When Sn2CaO5 in C2/c is calculated with DFT-r2SCAN, the electron effective mass is 0.32 m_e.
When AlCuTe2 in I-42d (ε_biax = +1.5% in the (001) plane) is calculated with DFT-PBEsol, the electron effective mass is 0.10 m_e.
We ran HSE06+D3 on C6H5NO3 in P21/m (external pressure of 2 GPa) and found that its electron effective mass is 1.95 m_e.
We ran HSE06+D3 on C4O2S4 in P21/c (external pressure of 0.5 GPa) and found that its electron effective mass is 1.95 m_e.
When BaYLiSe3 in P21/m is calculated with LAK, the electron effective mass is 0.47 m_e.
When Pb7Se6Te in C2/m is calculated with mTASK (remark: doubtful), the electron effective mass is 0.19 m_e.
We ran DFT-PBEsol on In6WO12 in R-3 (+2.4% biaxial strain in the (10-10) plane) and found that its electron effective mass is 0.23 m_e.
We ran DFT-HSE06 on K3SeO4F in P-43m (at the lattice parameters of K3TeO4F) and found that its electron effective mass is 0.56 m_e.
We ran DFT-HSE06 on Al2SiO5 in Cmcm (at the lattice parameters of Al2TiO5) and found that its electron effective mass is 0.37 m_e.
When Al2CuSbSe2 in I-4m2 is calculated with DFT-r2SCAN, the electron effective mass is 0.15 m_e.
We ran mTASK on ZnBaGe2O6 in R-3 (at the lattice parameters of SrZnGe2O6) and found that its electron effective mass is 0.44 m_e.
We ran DFT-HSE06 on BiCsSSe in R3m (ε_biax = -1.6% in the (0001) plane) and found that its electron effective mass is 0.22 m_e.
When PtSnSe3 in C2/m is calculated with GLLB-SC (remark: doubtful), the electron effective mass is 0.31 m_e.
We ran DFT (LDA) on PbTe in P63/mmc (remark: doubtful) and found that its electron effective mass is 0.14 m_e. In the lab, PbTe (cubic, Fm-3m) shows an electron mass of 0.22 m_e (298 K).
When SrBaCl4 in P4/mmm is calculated with DFT (LDA), the electron effective mass is 0.39 m_e.
We ran PBEsol+D3 on Rb2GeClBr5 in I4mm (ε_biax = +2.4% in the (001) plane) and found that its electron effective mass is 0.46 m_e.
When C16H8N2 in P-1 (external pressure of 4 GPa) is calculated with DFT (LDA), the electron effective mass is 1.46 m_e.
We ran DFT-r2SCAN on MgZrSi2O7 in C2 and found that its electron effective mass is 1.50 m_e.
When AuKS2 in Cmcm is calculated with DFT-r2SCAN, the electron effective mass is 0.56 m_e.
When C10H10Br2CdN6O2 in P-1 is calculated with vdW-DF2 (remark: doubtful), the electron effective mass is 4.45 m_e.
When C28H24N2O4S4 in P-1 is calculated with HSE06+D3(BJ) (remark: doubtful: the cell isn't fully relaxed), the electron effective mass is 2.28 m_e.
We ran DFT (LDA) on C18H8B2N4O4 in P-1 (external pressure of 3 GPa) (remark: doubtful: the gap is so narrow that the bands may be inverted) and found that its electron effective mass is 1.88 m_e.
We ran DFT-PBEsol on CdAg2SiS2Se2 in C2 (under uniaxial strain of +0.8% in the [010] direction) and found that its electron effective mass is 0.12 m_e.
We ran TASK on LiHfRhPb in F-43m (remark: doubtful) and found that its electron effective mass is 1.92 m_e.